DFT results

According to r2SCAN+rVV10, Ba$_{2}$Cl$_{7}$Gd (#14) has a barium phonon band centre of 82 cm^-1, a gadolinium phonon band centre of 110 cm^-1 and a chlorine phonon band centre of 158 cm^-1.
At the r2SCAN+U level, LiMo$_{3}$O$_{8}$Y (#156) shows a lithium phonon band centre of 509 cm^-1, an yttrium phonon band centre of 160 cm^-1, a molybdenum phonon band centre of 222 cm^-1 and an oxygen phonon band centre of 440 cm^-1.
According to r2SCAN, As$_{4}$Ga$_{4}$SZn (#160) has a zinc phonon band centre of 135 cm^-1, a gallium phonon band centre of 181 cm^-1, an arsenic phonon band centre of 188 cm^-1 and a sulfur phonon band centre of 247 cm^-1.
According to r2SCAN+rVV10, F$_{2}$GeOSn (#12) has a tin phonon band centre of 121 cm^-1, a germanium phonon band centre of 189 cm^-1, an oxygen phonon band centre of 421 cm^-1 and a fluorine phonon band centre of 224 cm^-1.
At the r2SCAN+rVV10 level, W2SeS3 (P-6m2) shows a tungsten phonon band centre of 174 cm^-1, a selenium phonon band centre of 209 cm^-1 and a sulfur phonon band centre of 334 cm^-1.
According to r2SCAN+rVV10, TmOI (P4/nmm) has a thulium phonon band centre of 132 cm^-1, an oxygen phonon band centre of 460 cm^-1 and an iodine phonon band centre of 83 cm^-1.
According to r2SCAN+rVV10, Br$_{3}$GaLi (#11) has a lithium phonon band centre of 197 cm^-1, a gallium phonon band centre of 179 cm^-1 and a bromine phonon band centre of 102 cm^-1.
At the r2SCAN level, LaRuGe3 (I4mm) shows a lanthanum phonon band centre of 103 cm^-1, a ruthenium phonon band centre of 190 cm^-1 and a germanium phonon band centre of 155 cm^-1.
According to r2SCAN+U, CaCu$_{3}$Fe$_{2}$O$_{12}$Sb$_{2}$ (#201) has a calcium phonon band centre of 176 cm^-1, a copper phonon band centre of 215 cm^-1, an iron phonon band centre of 246 cm^-1, an antimony phonon band centre of 241 cm^-1 and an oxygen phonon band centre of 447 cm^-1.
At the r2SCAN+U level, CoFe$_{4}$MgO$_{8}$ (#160) shows a magnesium phonon band centre of 346 cm^-1, a cobalt phonon band centre of 215 cm^-1, an iron phonon band centre of 253 cm^-1 and an oxygen phonon band centre of 443 cm^-1.
At the r2SCAN+rVV10 level, InSnTe (R-3m) (remark: Its ground state's k-mesh showed a far wider gap than its calculated bands have, so these runs had an insulator's smearing and k-points, and their numbers may be far off) shows a mean phonon frequency of 111 cm^-1, a Debye temperature from the mean phonon frequency of 212 K, a width of the widest forbidden frequency range between phonon bands of 17 cm^-1, a zero-point energy correction of 20.6 meV atom⁻¹ and a specific heat at constant volume at 298 K of 0.201 J/(g K).
According to r2SCAN+rVV10, AgLaSe$_{3}$Sn (#11) has a silver phonon band centre of 83 cm^-1, a lanthanum phonon band centre of 102 cm^-1, a tin phonon band centre of 81 cm^-1 and a selenium phonon band centre of 121 cm^-1.